Computed values

HfMo2S8 (#12)
functional: rev-vdW-DF2
heat of formation: -0.6 eV per atom

Ba2CaAu (#59)
functional: SG4
remark: doubtful: it includes the strain energy of another functional's geometry
heat of formation: -0.3 eV per atom